| Crystal | Symmetry | System | Theory | Remark | Result |
|---|---|---|---|---|---|
| gaseous BH2OH | - | 10 Pa in 100 Pa of N2 | unimolecular rate theory on CCSD(T)//PBE0-D3(BJ) | the same calculation in ωB97M-V missed its lab check on main-group rates | log10 k_uni (k_uni in s⁻¹, summed over all one-step decomposition channels) at 100 °C -21.4; log10 k_uni (k_uni in s⁻¹, summed over all one-step decomposition channels) at 200 °C -14.4; log10 k_uni (k_uni in s⁻¹, summed over all one-step decomposition channels) at 300 °C -9.9; log10 k_uni (k_uni in s⁻¹, summed over all one-step decomposition channels) at 400 °C -6.7; T(k_tot = 0.01 s⁻¹) for one-step unimolecular decomposition 645 °C |
| Ta3Ge | I-4 | r2SCAN structure | r2SCAN + spin-orbit coupling + Boltzmann transport with a constant mean free path | the same calculation in r2SCAN missed its lab check | 1/(e·abs(mean R_H)) at 295 K 0.815 ×10²² cm⁻³; Hall mobility at 295 K divided by the mean free path in nm 1.78 cm2/V·s |
| amorphous In-Ga-Zn oxide (In:Ga:Zn = 1:2:1) | - | O atom (bonded to 1 In and 2 Ga; 2.78 Å from the defect) at an O vacancy (charge +2; the missing O was bonded to 2 Ga and 1 Zn; nearest metals Zn at 2.2 Å, Ga at 2.3 Å, Ga at 2.3 Å, Ga at 3.0 Å and Ga at 3.2 Å) | r2SCAN | such values missed their lab check; a learned potential made the glass | oxygen-17 quadrupolar coupling C_Q 3.67 MHz; quadrupolar asymmetry parameter η_Q 0.56 |
| amorphous InGaZnO_x (In/Ga/Zn molar ratio 4/2/3) | - | In atom (with a share of the trapped electrons; neighbours O at 2.06, 2.09 and 2.24 Å; nearest metal Ga at 2.66 Å; 3.84 Å from the defect) at an O vacancy holding one H (charge -1; as H on metal; the missing O was bonded to 2 In and 1 Ga; nearest metals Ga at 1.7 Å, In at 2.1 Å, Zn at 2.7 Å, In at 3.4 Å and Zn at 3.5 Å) | r2SCAN ΔSCF | not checked against measurements; a learned potential made the glass; it may ionize in a larger cell; metals trap two of the electrons, and in HSE06 such forms are almost never as stable as charge +1; includes a lasting rearrangement of the glass; without the cell's charged background, about 0.2 eV higher per unit of positive charge | ΔE_B(In 3d) with respect to the pristine-film In average -0.57 eV |
| interstitial H in amorphous In-Zn oxide (In:Zn = 2:1) | - | - | HISS | a learned potential made the glass; not checked against measurements; some of its traps are shallow in r2SCAN, and may ionise in a larger cell | σ[E(OH + 2 adjacent trapped e⁻) − E(hydride)] across sites for q = -1 0.66 eV |
| MnP-type NiSi | Pnma | Cr on Ni's site next to a vacancy of Ni, in the lowest form on its migration path | r2SCAN | a rival form or path lies close; not checked against measurements | lowest eigenvalue of the elastic dipole tensor (positive for lattice expansion) -3.4 eV; second-largest principal component of the elastic dipole tensor (positive if the defect expands the lattice) -1.4 eV; highest principal component of the elastic dipole tensor, P_max (positive for expansion of the host) 3.2 eV |
| amorphous HfO₂ with 6.7 OH groups/nm² | - | O atom (in C5HF6O2; bonded to C, and to Hf of the surface) of reacted hexafluoroacetylacetone (enol) (split into C5HF6O2 (on Hf) and H (on O)), coverage 0.84 per nm² | r2SCAN+rVV10 | one small patch, and a learned potential made the glass; other products may be lower | bonded O–C distance 1.26 Å; adsorbate–surface O–Hf bond length 2.31 Å; vertical distance above the highest heavy atom of the adsorbate-free surface -1.0 Å |
| SiH3(NMe2) adsorbed on bare bixbyite In2O3(111) | - | coverage 0.56 per nm², reacted: split into SiC2H8N (on In and O) and H (on O), 1 Si-H bond opened | RPBE-D3//r2SCAN+rVV10 | not checked against measurements; electrons probably enter the slab's conduction band, so it's sensitive to the cell and method; other products may be lower | reaction energy for chemisorption from the gas, with reaction at the surface (negative = exothermic) -2.90 eV |
| interstitial B at the coincidence interface of Si-terminated CoSi2(111) with β-Si3N4(0001) | - | one solute atom per 0.49 nm², matched at 4:1 surface cells, rotated by 0°, Si3N4 strained by -1.2% and -1.2% | r2SCAN | not checked against measurements; an idealized interface, with no sites tried inside the Si3N4; the fracture surfaces are metastable; includes a transfer of charge that parted faces wouldn't have | E_seg^FS, interstitial solute from bulk CoSi₂ to the Si₃N₄ fracture surface (negative = bound) -3.81 eV |
| 4H-carborundum | No. 186 | F interstitial neighboring a B dopant on a C site (Fᵢ–B_C), 4H polytype, charge 0, Cs symmetry | HSE06 at r2SCAN's lattice | - | B–F bond length at the defect 1.467 Å |
| cluster of 6 Ni atoms on Si(111) with each top Si atom bonded to one CH₃ | - | lowest form found, unreacted with the surface | HSE06+D3(BJ)//r2SCAN+rVV10 | the same calculation in r2SCAN+rVV10 missed its lab check; may include a change of the surface itself; an atom lies within the surface; a larger cell may hold a lower, longer shape; rests on an intact structure that is metastable against reacting with the surface; the flat form isn't level | average binding energy per atom of the supported cluster, free-atom reference (positive = bound) 2.95 eV; dissociation energy into adsorbed 4-atom and 2-atom clusters 0.65 eV |
| MgZr₂ | No. 166 | r2SCAN structure | r2SCAN + Boltzmann transport with a constant relaxation time | this method missed its lab check on Hall coefficients for a constant mean free path; the mean Hall coefficient's sign depends on the scattering that is assumed; so anisotropic that a polycrystal's value can lie far from the mean | ordinary low-field Hall coefficient R_H for B ∥ a at 295 K (negative for electrons) -6.90 ×10⁻¹⁰ m³/C; low-field ordinary Hall coeff. (295 K, B ∥ c, n-type negative) -5.46 ×10⁻¹⁰ m³/C; direction-averaged initial slope dρ_H/dB of the ordinary Hall resistivity at 295 K (negative if electron-like) -6.42 ×10⁻¹⁰ m³/C |
| H/Si₀.₅Ge₀.₅(100)-(2×1) with two H per dimer, one on each atom | - | C atom (in C4F6; bonded to 2 F and C, and to Ge of the surface) of reacted hexafluorobutadiene (inserted into a surface Ge-Si bond), coverage 0.82 per nm² | r2SCAN on r2SCAN+rVV10 geometries | one random arrangement of the alloy; other products may be lower | Bader atomic charge q(C) in the electronic ground state 0.96 e; Bader charge on core-ionised C, counting the hole's positive charge 0.20 e; increase in the adsorbate's Bader electron population with the core hole (an overestimate of the charge transfer) 0.48 |
| amorphous InZnO_x (In/Zn = 1/1) | - | O atom (neighbours Zn at 2.07 Å (which has 4 O), In at 2.13 Å (5 O), In at 2.14 Å (5 O), In at 2.14 Å (5 O); 2.26 Å from the defect) at an O vacancy (charge +2; the missing O was bonded to 4 In; nearest metals In at 2.3 Å, In at 2.3 Å, In at 2.3 Å, In at 2.5 Å and In at 3.3 Å), 1 eV broadening, energy scale calibrated to ZnO's measured peak | LAK with a full core hole on r2SCAN geometries | not checked against measurements; a learned potential made the glass; the structure isn't a minimum in HSE06; includes a lasting rearrangement of the glass | absolute height of the 1st of 2 peaks in the oxygen K-edge absorption spectrum 1.02 Mb; maximum cross-section σ_max of O K-edge absorption peak 2 of 2 0.69 Mb |
| amorphous InGaZnO4 | - | In atom (bonded to 6 O; 2.68 Å from the defect) at interstitial H (charge -1; as a hydroxyl; nearest metals Ga at 2.5 Å, Ga at 2.7 Å, In at 2.7 Å, Zn at 2.7 Å and Ga at 2.8 Å) | r2SCAN | not checked against measurements; a learned potential made the glass; it may ionize in a larger cell; metals trap two of the electrons, and in HSE06 such forms are almost never as stable as charge +1; includes a lasting rearrangement of the glass; without the cell's charged background, about 0.2 eV higher per unit of positive charge; with the core hole its sign may differ | initial-state In 1s core-level binding energy shift relative to the In average in the defect-free film -0.13 eV; initial-state In 1s core-level binding energy shift relative to the same atom in the defect-free structure -0.01 eV |
| zinc blende Al₀.₈₃Sc₀.₁₇N doped with 16.7% La on the cation sites | - | stress-free, one quasi-random Al32Sc8La8N48 cell | PBEsol | not checked against measurements | E − E_wz 67.7 meV per formula unit |
| gaseous Si(SiCl3) | - | name: (trichlorosilyl)silicon | B2GP-PLYP-D3(BJ)//ωB97X-D3(BJ) | not checked against measurements | IP_vert 7.73 eV; ionization energy (adiabatic, cation rearranged) 7.33 eV; vertical first electron affinity 1.21 eV; adiabatic EA 2.41 eV; VDE of the anion 2.76 eV |
| CH₃C(O)₂CC(C)O/Mo(110) | - | - | optB88-vdW//rev-vdW-DF2 | the same calculation in rev-vdW-DF2 missed its lab check; some starts fell apart, so it may be short-lived | ΔE_form with CH₄, H₂O and H₂ gases as the energy reference 3.60 eV |
| aqueous cleavage of the Si-O bond of Si(OSiH3)3-OH (a cluster model of SiO2) by OH⁻ | - | 3 further explicit waters, etchant at 1 mol/L, associative path | ωB97M-V/SMD//B3LYP-D4 | this method missed its lab check | electronic energy of the reactant complex relative to the isolated reactants -94.0 kJ mol⁻¹; E_elec rel. to isolated reactants (TS1, Si-O formation, 2 × H transfer) -33.3 kJ mol⁻¹; ΔE_el(separated reactants → intermediate adduct) -98.1 kJ mol⁻¹; electronic energy at the second saddle point (breaking Si···O bond, 2 transfers of H) with the separated reactants taken as zero -32.3 kJ mol⁻¹; relative electronic energy of the product complex (separated reactants set to zero) -92.7 kJ mol⁻¹ |
| gas-phase reaction InF3 + H2S → InF2(SH) + HF | - | - | ωB97M-V//PBE0-D3(BJ) | not checked against measurements | ΔH_rxn at 298 K -47.6 kJ mol⁻¹; free energy change ΔG for the reaction at 298 K, 1 bar -48 kJ mol⁻¹; free energy change ΔG for the reaction at 500 K, 1 bar -49 kJ mol⁻¹; free energy change ΔG for the reaction at 700 K, 1 bar -50 kJ mol⁻¹ |
| gaseous Ag(OH) | - | name: hydroxosilver | ωB97M-V//ωB97X-D3(BJ) | - | Ag 5s weight in the excess-electron MO of the relaxed anion 74 %; O 2p weight in the excess-electron MO of the relaxed anion 8 %; share of the attached electron's orbital in the relaxed anion not accounted for by the isolated atoms' occupied shells 15 %; r_rms (added-electron orbital, anion at its optimized geometry) 2.4 Å |
| a free-standing (010) film of 6 cation layers cut from polar orthorhombic (Pca21) Hf0.5Zr0.5O2 | - | polar axis c, Hf and Zr in alternate planes, with 1 NH3 taken up on each face per 27 Å² cell | one-shot HSE06 on r2SCAN+rVV10 orbitals and geometries | not checked against measurements; sensitive to the arrangement of H | change in ionization potential relative to the bare film (from the bulk VBM, averaged over both surfaces) -2.07 eV |
| gaseous AlH3(AsH3) | - | name: (arsine)trihydridoaluminium | ωB97M-V//ωB97X-D3(BJ) | - | As 4p weight in the excess-electron MO of the fragmented anion 69 %; H 1s weight in the excess-electron MO of the fragmented anion 18 %; Al 3p weight in the excess-electron MO of the fragmented anion 9 %; root-mean-square (RMS) radius of the attached electron's orbital in the fragmented anion 2.2 Å |
| oxygen vacancy near the a-HfO₂/a-InGaZnO₄ interface | - | 1.5 Å into the amorphous HfO2 from interface 2, total charge 0, reaction: the O vacancy + H2 → 2 H on its cations | r2SCAN+rVV10 | one path at one site in one model; the reactants have a lower arrangement; not checked against measurements | forward activation energy 0.47 eV; reaction energy -0.55 eV |